First-principles data

Calculations on the AuPtCa2(110) surface (space group P2_1/m, No. 11) (10.2 Å slab) with HSE06 yield a work function φ of 3.82 eV.
Calculations on the PdPt4Ru(110) surface (space group P4/mmm, No. 123) (7.7 Å slab) with r2SCAN+D3(BJ) yield a work function φ of 5.46 eV.